Simulation summary

crystal; symmetry; system; functional; remark; average electron effective mass [mₑ]; measured
β-MoHg2O4; -; uniaxial [001] strain of +2.4%, laterally clamped; rev-vdW-DF2; doubtful; 1.02; -
hexagonal GaScO3; No. 194; (0001) biaxial strain, ε = +2%; PBEsol; -; 0.37; -
tetragonal Al2YLaO6; No. 121; (001) biaxial strain, ε = +2.4%; PBEsol; -; 0.66; -
spinel Sc2MgSe4; No. 227; -; PBE; -; 0.44; -
monoclinic AlInO3; No. 8; -; PBEsol; -; 0.26; -
SnO2; P3121; -; PBE; -; 0.37; SnO2 (P42/mnm): electron mass 0.3 m_e (density-of-states)
B-V2O5; No. 15; -; LDA; doubtful; 1.18; -
trigonal AlGa2P2As; No. 156; -; PBEsol; doubtful; 0.37; -
monoclinic ordered Ga0.5Al0.5P; No. 8; -; r2SCAN+D3(BJ); doubtful; 0.33; -
monoclinic Al2Ga2SiO8; No. 8; (001) biaxial strain, ε = +1.5%; r²SCAN; -; 0.37; -
tetragonal La2ZnO4; No. 139; [110], [001] shear strain component = +2.25%; PBEsol; -; 0.58; -
trigonal GaIn2ScN4; No. 156; +2.4% biaxial strain in (0001), no Poisson relaxation; PBE; -; 0.12; -
trigonal MoW3S2Se6; No. 156; -2.4% uniaxial strain parallel to [11-20]; PBE+D3(BJ); doubtful; 0.49; -
trigonal ordered Ge0.2Si0.8C; No. 156; -; PBEsol; -; 0.34; -
SrPbZrTiO6; Pmm2; +3% uniaxial strain along [001]; SCAN; doubtful; 0.94; -
tetragonal ordered Hf0.75Zr0.25O2; No. 121; -; mBJ; doubtful; 1.42; -
rhombohedral InScO3; No. 161; with the lattice vectors of ScBiO3; mBJ; -; 0.49; -
rhombohedral ordered In0.5Ga1.5O3; No. 146; (0001) biaxial strain, ε = -1%; PBEsol; -; 0.21; -
monoclinic ordered Si0.25Ge0.75O2; No. 5; (010) biaxial strain, ε = -2.4%; PBEsol; -; 0.49; -
rhombohedral LiSbS3; No. 161; -; vdW-DF-cx; doubtful; 0.65; -
WSeS; P-6m2; +2.4% biaxial strain in the (0001) plane; PBE+D3(BJ); -; 0.42; -
triclinic SiPCl; No. 1; uniaxial [001] strain of +1.6%, laterally clamped; GLLB-SC; doubtful; 0.98; -
GeSnS2Se2; -; sheet, -2.4% uniaxial strain along a shortest lattice vector; GLLB-SC; -; 0.40; -
tetragonal WO3; No. 130; -; PBE; doubtful; 0.26; WO3 (P21/c): electron mass 0.9 m_e (298 K, approximate value)
monoclinic ordered Ge0.5Si0.5O2; No. 14; +2.25% uniaxial strain parallel to [001]; r²SCAN; -; 0.37; -
rhombohedral Ga2InScO6; No. 146; -; PBE; -; 0.29; -
trigonal Al3As2Sb; No. 156; (0001) biaxial strain, ε = +1%; WC; doubtful: the gap is so narrow that the bands may be inverted; 0.19; -
tetragonal Ga2YLuO6; No. 123; -; PBEsol; -; 0.48; -
monoclinic Al3GaZn2O8; No. 8; -3% uniaxial strain parallel to [001]; PBE; -; 0.30; -
Ga4NP3; P-4m2; +6.75% shear strain between [100] and [001]; rev-vdW-DF2; -; 0.07; -
rhombohedral Al2Ga5P2As5; No. 160; -; r²SCAN; -; 0.09; -
rhombohedral Ga2S3; No. 167; -; PBEsol; -; 0.07; -